Simulation summary

Compound, Functional, Result
Pmmn Ag3Sn(100) on Cmce Ta3I7(110), r2SCAN+rVV10, shortest film–substrate distance 2.94 angstrom; interface dipole (ID) 0.124 eV
P6_3/mmc C(0001)/Pbcm CaNb2O4(011) stack, r2SCAN+rVV10, shortest film–substrate distance 2.38 angstrom; interface dipole (ID) 1.40 eV
P6_3/mmc ScAl3C3(0001)/Fd-3m Si(111) stack, r2SCAN+rVV10, shortest film–substrate distance 2.00 angstrom
Pm-3m FeRh(110)/C2/m SrBi2O4(100) stack, r2SCAN+rVV10, shortest film–substrate distance 2.07 angstrom; interface dipole (ID) 1.95 eV
Fm-3m TiN(100)/P2_1/c Ba3As14(001) stack, r2SCAN+rVV10, shortest film–substrate distance 2.63 angstrom; interface dipole (ID) -2.34 eV
P6_3/mmc V2AlC(0001)/R-3 CaMgC2O6(21-34) stack, r2SCAN+rVV10, shortest film–substrate distance 1.88 angstrom; interface dipole (ID) 1.28 eV
P6_3/mmc V2AlC(10-10)/P4_2/mnm MnO2(100) stack, r2SCAN+rVV10, shortest film–substrate distance 1.82 angstrom; interface dipole (ID) -2.66 eV
I4/mmm TaNi2(001)/Pnma LaGaO3(100) stack, r2SCAN+rVV10, shortest film–substrate distance 1.82 angstrom; interface dipole (ID) 1.16 eV
R-3m PtCoO2(01-12)/Fd-3m C(110) stack, r2SCAN+rVV10, shortest film–substrate distance 1.39 angstrom
Fm-3m Pd(111)/P6_3/m Ti3Se4(10-10) stack, r2SCAN+rVV10, shortest film–substrate distance 2.33 angstrom; ΔΦ (film relative to the substrate) 1.72 eV
Fm-3m ThN(100)/I4/mcm Ba3TiS5(001) stack, r2SCAN+rVV10, shortest film–substrate distance 2.90 angstrom; interface dipole (ID) -1.21 eV
P6_3/mmc Ti2InN(0001)/Fd-3m Ge(111) stack, r2SCAN+rVV10, shortest film–substrate distance 2.55 angstrom; interface dipole (ID) -0.0588 eV
"Fm-3m La(111)/P6_3/mmc WSe2(0001) stack, coincidence cell 2", r2SCAN+rVV10, shortest film–substrate distance 3.04 angstrom; interface dipole (ID) -0.726 eV
P6_3/mmc Ti2GaN(0001)/I-42d CuGaTe2(103) stack, r2SCAN+rVV10, shortest film–substrate distance 2.61 angstrom; interface dipole (ID) 0.325 eV
Fd-3m C(111)/Fm-3m BaF2(111) stack, r2SCAN+rVV10, shortest film–substrate distance 1.52 angstrom
P6_3/mmc Hf3Al3C5(0001)/P-3m1 AgScSe2(10-10) stack, r2SCAN+rVV10, shortest film–substrate distance 2.44 angstrom; interface dipole (ID) -2.18 eV
Fm-3m Ir(100)/Pa-3 RuS2(100) stack, r2SCAN+rVV10, shortest film–substrate distance 2.23 angstrom; interface dipole (ID) 0.856 eV
Fm-3m TiN(100)/Ima2 Ba2In2O5(100) stack, r2SCAN+rVV10, shortest film–substrate distance 1.72 angstrom
C2/m TaSb2(20-1) on Fm-3m CsH(100), r2SCAN+rVV10, shortest film–substrate distance 1.75 angstrom; interface dipole (ID) 1.85 eV
Fddd TiSi2(010)/F-43m InAs(110) stack, r2SCAN+rVV10, shortest film–substrate distance 2.47 angstrom; interface dipole (ID) 0.146 eV
P6_3/mmc La(0001)/F-43m ZnS(110) stack, r2SCAN+rVV10, shortest film–substrate distance 2.71 angstrom; interface dipole (ID) -1.21 eV
"P2_1/c MoO2(10-1)/Pnma BaCO3(001) stack, coincidence cell 2", r2SCAN+rVV10, shortest film–substrate distance 2.86 angstrom; interface dipole (ID) 1.82 eV
Fm-3m ThGe(100) on Ia-3 AgSbF6(100), r2SCAN+rVV10, shortest film–substrate distance 2.43 angstrom; interface dipole (ID) -1.26 eV
Pm-3m ErMg(110)/F-43m SiGe(110) stack, r2SCAN+rVV10, shortest film–substrate distance 2.73 angstrom; interface dipole (ID) -1.13 eV
P6_3/mmc V2AlC(0001)/Pnma Ca2SiO4(010) stack, r2SCAN+rVV10, shortest film–substrate distance 2.04 angstrom; interface dipole (ID) 3.58 eV
R-3m NaN3(01-12)/P3_221 SiO2(10-10) stack, r2SCAN+rVV10, shortest film–substrate distance 1.78 angstrom
P4_2/mnm RuO2(101)/F-43m InP(110) stack, r2SCAN+rVV10, shortest film–substrate distance 1.64 angstrom; interface dipole (ID) 0.598 eV
I4/mmm Ba2SnO4(001)/Ima2 Ba2In2O5(100) stack, r2SCAN+rVV10, shortest film–substrate distance 2.11 angstrom
"Pm-3m ScAl3(100)/F-43m AlAs(100) stack, coincidence cell 2", r2SCAN+rVV10, shortest film–substrate distance 2.75 angstrom; interface dipole (ID) -1.18 eV
R-3m PtCoO2(01-12)/Pmn2_1 Cu2HgSiSe4(010) stack, r2SCAN+rVV10, shortest film–substrate distance 2.05 angstrom; interface dipole (ID) 0.396 eV
P-1 CaGe2O5(100)/P4_32_12 SiO2(001) stack, r2SCAN+rVV10, shortest film–substrate distance 1.64 angstrom
"Pm-3m TiTc(100)/Pmn2_1 Ag3PS4(100) stack, coincidence cell 2", r2SCAN+rVV10, shortest film–substrate distance 2.26 angstrom; interface dipole (ID) -0.711 eV